We ran DFT (r2SCAN) on ThK₂S₃ (space group C2/m) (temperature: 600, carriers: electrons, doping: 19) and found that its ratio of the best axis's peak power factor with electrons at 600 K by AMSET to the worst axis's at that doping is 1.3, its peak figure of merit with electrons at 600 K for an assumed lattice is 0.16, its electrons' deformation potential is 2.9 eV and its electronic permittivity, as AMSET was given it is 4.1.
We ran G₀W₀@r2SCAN, with spin-orbit coupling where it matters, at 300 K on BaTe₃ (space group P4̄2₁m) and found that its density-of-states mass of the holes by G0W0 is 4.18 mₑ.
We ran DFT (r2SCAN) on the (101̄0) face of BiYO₃ (space group R3c) and found that its surface energy is 0.95 J/m2.
We ran a fit to the RPA's screening (on r2SCAN's bands) on ordered ZnTe₀.₈₇₅S₀.₁₂₅ (space group F4̄3m) and found that its inverse range of the screening is 1.17 Å⁻¹.
When CaHfB₂O₆ (space group R3̄) is calculated with DFT (r2SCAN), the bulk modulus is 125 GPa.
When Ru₃Co (space group P6₃/mmc) is calculated with DFT (r2SCAN), the density is 11.77 g/cm³, the energy above competing phases is 128 meV/atom, the cohesive energy is 5.78 eV/atom and the states at Fermi level is 0.99 per eV per atom.
When ordered Mg₀.₂Zn₀.₈Te (space group P3m1) is calculated with Boltzmann equation in the hybrid HSE06, the ratio of the best direction's lattice thermal conductivity to the worst's at 300 K by the Boltzmann equation in HSE06 is 1.57, the lattice thermal conductivity in HSE06 at 300 K in the worst direction is 7.40 W/(m K), the mean width of the phonons, as a share of their frequency, at 300 K by the Boltzmann equation in HSE06 is 1.00 % and the mean lattice thermal conductivity at 300 K by the Boltzmann equation in HSE06 is 10.20 W/(m K).
We ran the Boltzmann equation for a metal (r2SCAN, scaled by Ziman's formula, with PBEsol's spin-orbit correction) on Ta₂BC (space group Cmcm) and found that its phonon-limited resistivity at 77 K by Ziman's formula in r2SCAN, with any correction for spin-orbit coupling is 5.56 μΩ cm.
When zircon-type LuVO4 (space group I41/amd) (temperature: 300, grain: 20, mass of: Lu, mass: 45.0) is calculated with Boltzmann equation in the hybrid HSE06, with Lu's mass set to 45, the mean lattice thermal conductivity at 300 K by the Boltzmann equation in HSE06, with one element's mass changed is 9.27 W/(m K), the lattice thermal conductivity in its best direction at 300 K by the Boltzmann equation in HSE06, with one element's mass changed is 10.97 W/(m K), the lattice thermal conductivity in its worst direction at 300 K by the Boltzmann equation in HSE06, with one element's mass changed is 8.42 W/(m K), the ratio of the best direction's lattice thermal conductivity to the worst's at 300 K by the Boltzmann equation in HSE06, with one element's mass changed is 1.30, the mean lattice thermal conductivity with one isotope of each element at 300 K by the Boltzmann equation in HSE06, with one element's mass changed is 9.28 W/(m K) and the mean width of the phonons, as a share of their frequency, at 300 K by the Boltzmann equation in HSE06, with one element's mass changed is 1.92 %.
We ran DFT (r2SCAN) on GaK₃O₃ (space group C2/m) and found that its shear modulus is 18 GPa and its Young's modulus is 48 GPa.
We ran r2SCAN+rVV10 on Sr2Si5N8 (space group Cc) and found that its bulk modulus is 176 GPa.
We ran Boltzmann equation in PET-OMat, on a structure that the potential relaxed and DFT didn't on MnNaO₂ (space group C2/m) (temperature: 300) and found that its share of the lattice thermal conductivity that is tunnelling between modes at 300 K by the Boltzmann equation in a learned potential is 2.06 %, its share of the heat-carrying phonons' scattering that is by four-phonon collisions at 300 K by the Boltzmann equation in a learned potential is 16.5 %, its free path beyond which half of the heat is carried at 300 K by the Boltzmann equation in a learned potential is 13.7 nm, its lattice thermal conductivity along a at 300 K by the Boltzmann equation in a learned potential is 6.94 W/(m K), its lattice thermal conductivity along b at 300 K by the Boltzmann equation in a learned potential is 24.14 W/(m K) and its lattice thermal conductivity along c at 300 K by the Boltzmann equation in a learned potential is 4.63 W/(m K).